* FeAlO3 (Pna21), at 300 K: r2SCAN+U 50% thermal conductivity accumulation frequency 81 cm^-1, 90% thermal conductivity accumulation frequency 194 cm^-1
* tetragonal Hf2Ge (#140), evaluated at temperature T = 600 K: r2SCAN 50% thermal conductivity accumulation frequency 70 cm^-1, 90% thermal conductivity accumulation frequency 140 cm^-1
* ZnO2 (Pa-3), at 600 K: r2SCAN 50% thermal conductivity accumulation frequency 79 cm^-1, 90% thermal conductivity accumulation frequency 224 cm^-1
* orthorhombic YLaO3 (#73), evaluated at temperature T = 300 K: r2SCAN 50% thermal conductivity accumulation frequency 45 cm^-1, 90% thermal conductivity accumulation frequency 124 cm^-1
* scheelite-type YAsO4, evaluated at temperature T = 600 K: r2SCAN 50% thermal conductivity accumulation frequency 100 cm^-1, 90% thermal conductivity accumulation frequency 241 cm^-1
* Cr2Se3 (P-31c), at 600 K: r2SCAN 50% thermal conductivity accumulation frequency 57 cm^-1, 90% thermal conductivity accumulation frequency 107 cm^-1
* BaNiO2 (Cmcm), at 600 K: r2SCAN+U 50% thermal conductivity accumulation frequency 204 cm^-1, 90% thermal conductivity accumulation frequency 429 cm^-1
* monoclinic AlGa2ScO6 (#15), evaluated at temperature T = 300 K: r2SCAN 50% thermal conductivity accumulation frequency 76 cm^-1, 90% thermal conductivity accumulation frequency 211 cm^-1
* orthorhombic Pd2Mn (#62), evaluated at temperature T = 300 K: r2SCAN 50% thermal conductivity accumulation frequency 71 cm^-1, 90% thermal conductivity accumulation frequency 146 cm^-1
* orthorhombic Fe4O3F5 (#63), evaluated at temperature T = 600 K: r2SCAN+U 50% thermal conductivity accumulation frequency 88 cm^-1, 90% thermal conductivity accumulation frequency 247 cm^-1
* half-Heusler NiHoSb, evaluated at temperature T = 300 K: r2SCAN 50% thermal conductivity accumulation frequency 71 cm^-1, 90% thermal conductivity accumulation frequency 145 cm^-1
* monoclinic Hf3N4 (#12), evaluated at temperature T = 300 K: r2SCAN 50% thermal conductivity accumulation frequency 79 cm^-1, 90% thermal conductivity accumulation frequency 206 cm^-1
* Ti2Pt2InSb (I-42d), at 300 K: r2SCAN 50% thermal conductivity accumulation frequency 48 cm^-1, 90% thermal conductivity accumulation frequency 99 cm^-1
* LaSeF (P-6m2), at 300 K: r2SCAN 50% thermal conductivity accumulation frequency 78 cm^-1, 90% thermal conductivity accumulation frequency 124 cm^-1
* tetragonal TaIrZnO6 (#102), evaluated at temperature T = 600 K: r2SCAN 50% thermal conductivity accumulation frequency 60 cm^-1, 90% thermal conductivity accumulation frequency 196 cm^-1
* PdTiTeO6 (P-31c), at 600 K: r2SCAN 50% thermal conductivity accumulation frequency 65 cm^-1, 90% thermal conductivity accumulation frequency 176 cm^-1
* MnHfO3 (R-3), at 600 K: r2SCAN+U 50% thermal conductivity accumulation frequency 52 cm^-1, 90% thermal conductivity accumulation frequency 179 cm^-1
* monoclinic Ni4ZnO5 (#12), evaluated at temperature T = 300 K: r2SCAN+U 50% thermal conductivity accumulation frequency 76 cm^-1, 90% thermal conductivity accumulation frequency 229 cm^-1
* monoclinic NiSnP2O8 (#11), evaluated at temperature T = 600 K: r2SCAN+U 50% thermal conductivity accumulation frequency 59 cm^-1, 90% thermal conductivity accumulation frequency 139 cm^-1
* monoclinic Sr5BaS6 (#12), evaluated at temperature T = 600 K: r2SCAN+rVV10 50% thermal conductivity accumulation frequency 47 cm^-1, 90% thermal conductivity accumulation frequency 128 cm^-1
* orthorhombic HfCa2O4 (#55), evaluated at temperature T = 300 K: r2SCAN 50% thermal conductivity accumulation frequency 77 cm^-1, 90% thermal conductivity accumulation frequency 246 cm^-1
* orthorhombic BeZnS2 (#33), evaluated at temperature T = 600 K: r2SCAN 50% thermal conductivity accumulation frequency 58 cm^-1, 90% thermal conductivity accumulation frequency 92 cm^-1
* tetragonal V2Mn2BaO8 (#142), evaluated at temperature T = 300 K: r2SCAN+U 50% thermal conductivity accumulation frequency 49 cm^-1, 90% thermal conductivity accumulation frequency 193 cm^-1
* orthorhombic SnZnSbAs (#24), evaluated at temperature T = 300 K: r2SCAN+rVV10 50% thermal conductivity accumulation frequency 35 cm^-1, 90% thermal conductivity accumulation frequency 82 cm^-1